DFT results

At the PET-OMat-S (machine-learned potential) level, Zr₂NiCu (P2₁/m, no. 11) shows a formation energy of -0.30 eV/atom.
According to PBEsol, Ti₄RuFe₃ (P4/mmm, no. 123) has a formation energy of -0.53 eV/atom.
According to HSE06, HfZr₂CN₂ (I4/mmm, no. 139) (remark: doubtful: it includes the strain energy of another functional's geometry) has a formation energy of -1.62 eV/atom.
According to WC, Y₃PdCu₂ (P4/mmm, no. 123) (remark: doubtful: it includes the strain energy of another functional's geometry) has a formation energy of -0.45 eV/atom.
At the PBEsol level, NiV₂S₄ (C2/m, no. 12) shows a formation energy of -0.94 eV/atom.
At the HSE06 level, In₅Bi (R32, no. 155) (remark: doubtful: it includes the strain energy of another functional's geometry) shows a formation energy of 0.03 eV/atom.
At the r²SCAN level, Cd₃AlGa₂Bi₃Te₃ (Cm, no. 8) shows a formation energy of -0.27 eV/atom.
At the PBEsol level, Nb₂Sn₃ (Cmce, no. 64) shows a formation energy of -0.19 eV/atom.
At the r²SCAN+D3(BJ) level, W₃Se₅Te (Cm, no. 8) shows a formation energy of -0.51 eV/atom.
At the PET-OMat-S+D3(BJ) (machine-learned potential) level, Cs₂AuP (Cmcm, no. 63) shows a formation energy of -0.46 eV/atom.
At the r²SCAN level, Sc₅MnCu₄ (P4/mmm, no. 123) (remark: doubtful) shows a formation energy of -0.23 eV/atom.
According to PET-OMAD-S+D3(BJ) (machine-learned potential), Bi₄Te₄SeS (P2/m, no. 10) has a formation energy of -0.32 eV/atom.